DFT results

Formula	Symmetry	Theory	Shear modulus [GPa]	Young's modulus [GPa]	experiment
monoclinic Ga2S3	Cc	r2SCAN	26	65	-
monoclinic ordered Mg$_{0.6}$Hg$_{0.4}$Se	C2, No. 5	r2SCAN+rVV10	15	41	-
Hf5Sn3C	P63/mcm	r2SCAN	79	196	-
tetragonal ThCu$_{2}$Si$_{2}$	I4/mmm, No. 139	r2SCAN	80	202	-
O3-NaCrO2	R-3m	r2SCAN+rVV10	94	230	-
ScIrSi2	Pnma	r2SCAN	62	163	-
cubic LiBC$_{4}$N$_{4}$	P$\bar{4}$3m, No. 215	r2SCAN+rVV10	5	14	-
rhombohedral Sr$_{7}$Nb$_{6}$O$_{21}$	R$\bar{3}$, No. 148	PBEsol	72	185	-
orthorhombic PdGeSb	Pbca, No. 61	r2SCAN	53	135	-
rhombohedral Ti$_{3}$N$_{2}$	R$\bar{3}$c, No. 167	r2SCAN	143	358	-
trigonal Co$_{3}$Al$_{2}$Si	P$\bar{3}$m1, No. 164	r2SCAN	119	301	-
CaIn5O8	F-43m	r2SCAN	41	113	-
rhombohedral Sr$_{3}$(BO$_{3}$)$_{2}$	R$\bar{3}$c, No. 167	r2SCAN	20	56	-
PtAl35N36	P3m1	r2SCAN	127	316	-
rhombohedral W$_{3}$Mn$_{20}$C$_{6}$	R$\bar{3}$m, No. 166	r2SCAN	100	244	-
rhombohedral RbYSe$_{2}$	R$\bar{3}$m, No. 166	r2SCAN+rVV10	26	64	-
monoclinic Ag$_{2}$ZnSiO$_{4}$	Pc, No. 7	r2SCAN+rVV10	18	52	-
monoclinic LuMnSn$_{2}$	P2$_{1}$/m, No. 11	r2SCAN	23	62	-
orthorhombic Ni$_{5}$Al$_{6}$	Immm, No. 71	r2SCAN	83	213	-
monoclinic Ca$_{7}$Ir$_{16}$NbO$_{48}$	C2/m, No. 12	r2SCAN	50	132	-
ScTcGe2	Immm	r2SCAN	89	222	-
TiAl3	I4/mmm	r2SCAN	97	227	TiAl3 (DO_22, I4/mmm): Young's modulus = 216 GPa (298 K); TiAl3 (tI8, I4/mmm): shear modulus = 93 GPa (polycrystal, average of single-crystal constants)
monoclinic CdC$_{6}$O$_{4}$N$_{10}$H$_{8}$	C2/c, No. 15	r2SCAN+rVV10	8	21	-
monoclinic AuSbSO$_{2}$F$_{6}$	P2$_{1}$/c, No. 14	r2SCAN	4	10	-
CrPd23Sb12Te12	R3	r2SCAN	28	78	-
triclinic Zr$_{15}$ReO$_{32}$	P1, No. 1	r2SCAN	91	239	-
orthorhombic Pu$_{3}$Co	Cmcm, No. 63	r2SCAN	22	57	-
HgNb2O6	Pbcn	r2SCAN	38	103	-
ErZr3Ir2	Fd-3m	r2SCAN	30	84	-
Ta2Mn3Ru	P63/mmc	r2SCAN	111	276	-
orthorhombic La$_{2}$Ga$_{4}$O$_{9}$	Pbam, No. 55	r2SCAN	54	141	-
NdSe2	P21/c	r2SCAN	39	99	-